Within r2SCAN meta-GGA, RbW2O6 (space group Fd-3m) is found to have a crystallographic density Dx of 6.67 g/cc, an energy relative to competing phases of 44 meV atom⁻¹, an E_coh of 6.06 eV/atom and a D(EF) of 0.51 per eV per atom. Mn2TeI2 (space group Cc) was studied in r2SCAN meta-GGA, where its formation energy per atom equals -0.6 eV/atom. wurtzite-derived Mg2SbN3 was studied in HSE06 hybrid DFT, where its theoretical band gap equals 2.7 eV. chromic arsenite (space group Pnma) was studied in r2SCAN+rVV10, where its G equals 103 GPa and its Young's modulus of elasticity equals 256 GPa. Nd4C6H3 (space group I-43d) was studied in r2SCAN+rVV10, where its formation energy per atom equals -0.3 eV/atom. SrI2 (space group Fm-3m) was studied in DFT (PBE), where its magnetic moment equals 0.0 μ_B/atom. MnFePt2 (space group P4/mmm) was studied in DFT (PBE), where its magnetic moment equals 0.9 μ_B/atom. Within r2SCAN+U, Pb2MnF6 (space group C2/m) is found to have a magnetic moment of 0.0 μ_B/atom.